First-principles data

aniline adsorbed on α-quartz SiO2(0001) with 9.7 geminal silanols per nm², coverage 0.70 per nm², intact by RPBE-D3//r2SCAN+rVV10 (remark: the same calculation in r2SCAN+rVV10 missed its lab check) -> adsorption energy (negative if bound) -0.58 eV
GaEt3 adsorbed on Si(100)-(2×1), with one F on each dimer atom, coverage 0.85 per nm², intact by HSE06-D3//r2SCAN+rVV10 (remark: not checked against measurements; at best metastable, as a reacted form is lower in r2SCAN+rVV10) -> adsorption energy (negative if bound) -0.57 eV
H2O2 adsorbed on OH-terminated amorphous HfO2 (6.7 OH nm⁻²), coverage 0.84 per nm², intact by HSE06-D3//r2SCAN+rVV10 (remark: not checked against measurements; one small patch, and a learned potential made the glass) -> adsorption energy (negative if bound) -1.18 eV
AlMe2Cl adsorbed on hydroxylated α-Al2O3(1-102), with 4.1 terminal OH and 4.1 bridging OH per nm², coverage 0.82 per nm², intact by ωB97M-V//r2SCAN+rVV10 (remark: not checked against measurements; counts from the monomer, though the vapour can be largely dimers) -> adsorption energy (negative if bound) -2.43 eV